Simulation summary

Fe₂CsPTe [I4mm]
functional: r²SCAN
net moment: 0.00 μB per atom

Sr2ZnO3 [P42/mcm]
functional: r²SCAN
net moment: 0.00 μB per atom

MnMgSi [P4/nmm]
functional: r²SCAN
net moment: 0.00 μB per atom

Fe₂BaAs₂ [I4/mmm]
functional: r²SCAN
net moment: 0.00 μB per atom

K6AlMoO4F7 [P3m1]
functional: r²SCAN
net moment: 0.00 μB per atom

Mn₄Mo₃P₄ [Amm2]
functional: r²SCAN
net moment: 0.00 μB per atom

Ba2MgO2Cl2 [I4/mmm]
functional: r²SCAN
net moment: 0.00 μB per atom

MnCs₂Cl₄ [I4/mmm]
functional: r²SCAN+U+rVV10
net moment: 0.00 μB per atom